DFT results

We ran DFT-r2SCAN on an O atom (bonded to 1 In and 3 Zn; 3.02 Å from the defect) at an O vacancy holding one H (charge -1; as H on metal; the missing O was bonded to 3 In and 1 Zn; nearest metals In at 1.7 Å, Zn at 2.0 Å, Zn at 2.2 Å, Zn at 2.7 Å and Zn at 3.0 Å) in amorphous In-Zn-O with In:Zn = 1:3 (remark: not checked against measurements; a learned potential made the glass; it may ionize in a larger cell; metals trap two of the electrons, and in HSE06 such forms are almost never as stable as charge +1; without the cell's charged background, about 0.2 eV higher per unit of positive charge; with the core hole its sign may differ) and found that its O 1s XPS binding energy shift (initial-state approximation) referenced to the mean of all O sites in the defect-free film is 0.23 eV and its O 1s BE shift (initial state only, same atom, defective minus pristine) is 0.20 eV.

When an O atom (bonded to 3 In; 3.50 Å from the defect) at interstitial H (charge -1; as a hydroxyl; nearest metals Zn at 2.4 Å, Ga at 2.5 Å, In at 2.5 Å, In at 2.8 Å and Ga at 3.2 Å) in InGaZnO4 in a low-density amorphous state at 5.53 g/cm³ is calculated with DFT-r2SCAN (remark: not checked against measurements; a learned potential made the glass; metals trap two of the electrons, and in HSE06 such forms are almost never as stable as charge +1; includes a lasting rearrangement of the glass; without the cell's charged background, about 0.2 eV higher per unit of positive charge; with the core hole its sign may differ), the O 1s XPS binding energy shift (initial-state approximation) referenced to the mean of all O sites in the defect-free film is -0.44 eV and the O 1s BE shift (initial state only, same atom, defective minus pristine) is -0.04 eV.

We ran DFT-r2SCAN on an O atom (bonded to 1 In and 2 Ga; 3.59 Å from the defect) at an O vacancy holding one H (charge +1; as H on metal; the missing O was bonded to 1 Ga and 3 Zn; nearest metals Zn at 1.7 Å, Zn at 1.9 Å, Zn at 2.1 Å, Ga at 2.7 Å and In at 3.5 Å) in amorphous oxide with a metal composition of In:Ga:Zn = 1:2:1 (remark: not checked against measurements; a learned potential made the glass; without the cell's charged background, about 0.2 eV higher per unit of positive charge; with the core hole its sign may differ) and found that its O 1s XPS binding energy shift (initial-state approximation) referenced to the mean of all O sites in the defect-free film is -0.20 eV and its O 1s BE shift (initial state only, same atom, defective minus pristine) is 0.09 eV.

When an O atom (bonded to 1 In, 1 Ga and 1 Zn; 3.13 Å from the defect) at an O vacancy (charge 0; the missing O was bonded to 1 In, 1 Ga and 2 Zn; nearest metals Zn at 1.6 Å, Ga at 1.8 Å, Zn at 1.8 Å, In at 2.9 Å and Zn at 3.4 Å) in amorphous oxide with a metal composition of In:Ga:Zn = 2:1:2 is calculated with DFT-r2SCAN (remark: not checked against measurements; a learned potential made the glass; with the core hole its sign may differ), the O 1s XPS binding energy shift (initial-state approximation) referenced to the mean of all O sites in the defect-free film is -0.16 eV and the O 1s BE shift (initial state only, same atom, defective minus pristine) is -0.07 eV.

We ran DFT-r2SCAN on an O atom (bonded to 2 In and 1 Ga; 3.25 Å from the defect) at an O vacancy holding one H (charge +1; as H on metal; the missing O was bonded to 3 In and 1 Zn; nearest metals Zn at 1.9 Å, In at 2.1 Å, In at 2.5 Å, In at 2.6 Å and Zn at 3.5 Å) in amorphous oxide with a metal composition of In:Ga:Zn = 2:1:1 (remark: not checked against measurements; a learned potential made the glass; without the cell's charged background, about 0.2 eV higher per unit of positive charge; with the core hole its sign may differ) and found that its O 1s XPS binding energy shift (initial-state approximation) referenced to the mean of all O sites in the defect-free film is 0.12 eV and its O 1s BE shift (initial state only, same atom, defective minus pristine) is 0.17 eV.

When an O atom (bonded to 2 In and 2 Zn; 3.60 Å from the defect) at an O vacancy (charge 0; the missing O was bonded to 1 In, 1 Ga and 1 Zn; nearest metals Ga at 1.5 Å, In at 1.7 Å, Zn at 2.3 Å, In at 3.2 Å and Zn at 3.4 Å) in amorphous oxide with a metal composition of In:Ga:Zn = 4:2:3 is calculated with DFT-r2SCAN (remark: not checked against measurements; a learned potential made the glass; with the core hole its sign may differ), the O 1s XPS binding energy shift (initial-state approximation) referenced to the mean of all O sites in the defect-free film is 0.27 eV and the O 1s BE shift (initial state only, same atom, defective minus pristine) is 0.21 eV.

We ran DFT-r2SCAN on an O atom (bonded to 1 In and 3 Ga; 3.30 Å from the defect) at an O vacancy (charge 0; the missing O was bonded to 3 In and 1 Ga; nearest metals Ga at 1.8 Å, In at 1.8 Å, In at 2.2 Å, In at 2.5 Å and Ga at 3.3 Å) in amorphous In-Ga-O with In:Ga = 1:1 (remark: not checked against measurements; a learned potential made the glass; with the core hole its sign may differ) and found that its O 1s XPS binding energy shift (initial-state approximation) referenced to the mean of all O sites in the defect-free film is 0.45 eV and its O 1s BE shift (initial state only, same atom, defective minus pristine) is -0.13 eV.

We ran DFT-r2SCAN on an O atom (bonded to 2 Ga and 1 Zn; 2.96 Å from the defect) at an O vacancy (charge 0; the missing O was bonded to 3 Ga; nearest metals Ga at 1.4 Å, Ga at 1.6 Å, Ga at 3.3 Å, Zn at 3.3 Å and Zn at 3.3 Å) in amorphous oxide with a metal composition of In:Ga:Zn = 1:3:2 (remark: not checked against measurements; a learned potential made the glass; with the core hole its sign may differ) and found that its O 1s XPS binding energy shift (initial-state approximation) referenced to the mean of all O sites in the defect-free film is -0.29 eV and its O 1s BE shift (initial state only, same atom, defective minus pristine) is -0.13 eV.

When an O atom (bonded to 2 In and 2 Zn; 3.17 Å from the defect) at an O vacancy (charge 0; the missing O was bonded to 1 In, 1 Ga and 1 Zn; nearest metals Ga at 1.4 Å, In at 1.8 Å, Zn at 2.4 Å, Zn at 3.2 Å and Zn at 3.3 Å) in amorphous oxide with a metal composition of In:Ga:Zn = 1:1:2 is calculated with DFT-r2SCAN (remark: not checked against measurements; a learned potential made the glass; with the core hole its sign may differ), the O 1s XPS binding energy shift (initial-state approximation) referenced to the mean of all O sites in the defect-free film is -0.05 eV and the O 1s BE shift (initial state only, same atom, defective minus pristine) is 0.05 eV.

We ran DFT-r2SCAN on an O atom (bonded to 3 In and 1 Zn; 2.71 Å from the defect) at interstitial H (charge -1; as H on metal; nearest metals Zn at 1.7 Å, In at 1.7 Å, Zn at 2.5 Å, In at 3.1 Å and In at 3.3 Å) in amorphous oxide with a metal composition of In:Ga:Zn = 5:1:3 (remark: not checked against measurements; a learned potential made the glass; usually not the lowest form at this charge; without the cell's charged background, about 0.2 eV higher per unit of positive charge; with the core hole its sign may differ) and found that its O 1s XPS binding energy shift (initial-state approximation) referenced to the mean of all O sites in the defect-free film is -0.15 eV and its O 1s BE shift (initial state only, same atom, defective minus pristine) is -0.22 eV.

We ran DFT-r2SCAN on an O atom (bonded to 3 In and 1 Ga; 3.83 Å from the defect) at an O vacancy (charge 0; the missing O was bonded to 2 In and 2 Zn; nearest metals In at 1.4 Å, Zn at 2.2 Å, Zn at 2.6 Å, Zn at 2.6 Å and In at 2.7 Å) in amorphous oxide with a metal composition of In:Ga:Zn = 5:1:6 (remark: not checked against measurements; a learned potential made the glass; with the core hole its sign may differ) and found that its O 1s XPS binding energy shift (initial-state approximation) referenced to the mean of all O sites in the defect-free film is 0.21 eV and its O 1s BE shift (initial state only, same atom, defective minus pristine) is 0.13 eV.

When an O atom (neighbours Ga at 1.84 Å (which has 4 O), Ga at 2.05 Å (5 O), Zn at 2.07 Å (5 O), In at 2.30 Å (4 O); 2.94 Å from the defect) at interstitial H (charge -1; as H on metal; nearest metals In at 1.7 Å, Ga at 2.9 Å, In at 3.0 Å, In at 3.4 Å and In at 3.4 Å) in amorphous oxide with a metal composition of In:Ga:Zn = 3:1:2 is calculated with DFT-r2SCAN (remark: not checked against measurements; a learned potential made the glass; usually not the lowest form at this charge; without the cell's charged background, about 0.2 eV higher per unit of positive charge; with the core hole its sign may differ), the O 1s XPS binding energy shift (initial-state approximation) referenced to the mean of all O sites in the defect-free film is -0.01 eV and the O 1s BE shift (initial state only, same atom, defective minus pristine) is -0.41 eV.

When an O atom (bonded to 4 In; 4.00 Å from the defect) at interstitial H (charge +1; as a hydroxyl; nearest metals In at 2.6 Å, In at 2.6 Å, In at 2.9 Å, In at 3.2 Å and Ga at 3.4 Å) in amorphous In-Ga oxide (In:Ga = 2:1) is calculated with DFT-r2SCAN (remark: not checked against measurements; a learned potential made the glass; without the cell's charged background, about 0.2 eV higher per unit of positive charge; with the core hole its sign may differ), the O 1s XPS binding energy shift (initial-state approximation) referenced to the mean of all O sites in the defect-free film is 0.27 eV and the O 1s BE shift (initial state only, same atom, defective minus pristine) is 0.32 eV.

When an O atom (bonded to 3 Zn; 2.89 Å from the defect) at an O vacancy (charge 0; the missing O was bonded to 1 Ga and 3 Zn; nearest metals Zn at 1.5 Å, Ga at 1.5 Å, Zn at 2.0 Å, Zn at 2.3 Å and Zn at 3.4 Å) in amorphous oxide with a metal composition of In:Ga:Zn = 1:3:6 is calculated with DFT-r2SCAN (remark: not checked against measurements; a learned potential made the glass; with the core hole its sign may differ), the O 1s XPS binding energy shift (initial-state approximation) referenced to the mean of all O sites in the defect-free film is -0.39 eV and the O 1s BE shift (initial state only, same atom, defective minus pristine) is -0.06 eV.

We ran DFT-r2SCAN on an O atom (bonded to 1 In and 2 Ga; to 2 In and 1 Ga without the defect; 2.46 Å from the defect) at an O vacancy holding one H (charge -1; as H on metal; the missing O was bonded to 2 In and 1 Ga; nearest metals In at 2.0 Å, In at 2.0 Å, In at 3.4 Å, In at 3.4 Å and In at 3.5 Å) in amorphous In-Ga-O with In:Ga = 3:1 (remark: not checked against measurements; a learned potential made the glass; metals trap two of the electrons, and in HSE06 such forms are almost never as stable as charge +1; without the cell's charged background, about 0.2 eV higher per unit of positive charge; with the core hole its sign may differ) and found that its O 1s XPS binding energy shift (initial-state approximation) referenced to the mean of all O sites in the defect-free film is -0.41 eV and its O 1s BE shift (initial state only, same atom, defective minus pristine) is -0.66 eV.

We ran DFT-r2SCAN on an O atom (bonded to 1 In and 2 Ga; 2.92 Å from the defect) at an O vacancy (charge 0; the missing O was bonded to 1 In and 2 Ga; nearest metals Ga at 1.5 Å, Ga at 1.5 Å, In at 2.3 Å, Ga at 2.7 Å and Ga at 3.5 Å) in amorphous oxide with a metal composition of In:Ga:Zn = 2:3:1 (remark: not checked against measurements; a learned potential made the glass; with the core hole its sign may differ) and found that its O 1s XPS binding energy shift (initial-state approximation) referenced to the mean of all O sites in the defect-free film is -0.02 eV and its O 1s BE shift (initial state only, same atom, defective minus pristine) is -0.31 eV.